Task: estimate the PBEsol result for TaNbSi2C4 in P3m1 (P3m1 order with 40% unlike pairs).
Answer: N(E) within ~0.4 eV of E_F 0.368 states/eV per atom

Task: estimate the optB88-vdW result for HfMoSi4 in Cmme (on the lattice of WMoSi4) (remark: doubtful).
Answer: N(E) within ~0.4 eV of E_F 0.304 states/eV per atom

Task: estimate the PBEsol result for CrMnCuGa in P4mm, tetragonal (P = 12 GPa).
Answer: N(E) within ~0.4 eV of E_F 0.503 states/eV per atom and maximum site-projected spin moment 3.000 μB

Q: What does PBE give for Cr5Te8 in C2/m, monoclinic?
A: The N(E) within ~0.4 eV of E_F is 0.328 states/eV per atom, the degree of spin polarisation around E_F is 19.38 % and the maximum site-projected spin moment is 3.311 μB.

Task: estimate the PBEsol result for WTi3O8 in C2/m, monoclinic.
Answer: N(E) within ~0.4 eV of E_F 0.516 states/eV per atom, degree of spin polarisation around E_F 11.16 % and maximum site-projected spin moment 0.145 μB

Task: estimate the WC result for CrMo7N8 in P3m1, trigonal.
Answer: N(E) within ~0.4 eV of E_F 0.442 states/eV per atom

Q: What does r2SCAN give for Ni5AgIn6 in Pmmm, orthorhombic (shear strain of +1.5% between the [100] and [010] directions)?
A: The N(E) within ~0.4 eV of E_F is 0.502 states/eV per atom.

Q: What does rev-vdW-DF2 give for NbV4Si3 in I4/mcm, tetragonal?
A: The N(E) within ~0.4 eV of E_F is 0.767 states/eV per atom.